DFT results

We ran r2SCAN+rVV10 on a neutral vacant aluminum site (Va$_\text{Al}$) in ordered In$_{0.5}$Al$_{0.5}$S (Pnma, no. 62) (32-atom host supercell) and found that its average nearest-neighbor outward relaxation at the defect site is 0.009 Å and its largest displacement of a host atom is 1.559 Å.
We ran HSE06 on a neutral vacant iron site (Va$_\text{Fe}$) in Ba$_3$Fe$_3$Si$_2$TaO$_{14}$ (P321, no. 150) (46-atom host supercell) (remark: not the ground state) and found that its average nearest-neighbor outward relaxation at the defect site is 0.202 Å and its largest displacement of a host atom is 0.830 Å.
When a neutral aluminum-on-iodine antisite (Al$_\text{I}$) (next to 5 La) in La$_3$Al$_2$I$_2$ (P$\bar{1}$, no. 2) (28-atom host supercell) is calculated with r2SCAN, the average nearest-neighbor outward relaxation at the defect site is -0.156 Å and the largest displacement of a host atom is 0.233 Å.
We ran r2SCAN on a neutral S-on-Se antisite in Sc5Se4S (I4/m) (30-atom cell) and found that its average nearest-neighbor outward relaxation at the defect site is -0.107 Å and its largest displacement of a host atom is 0.124 Å.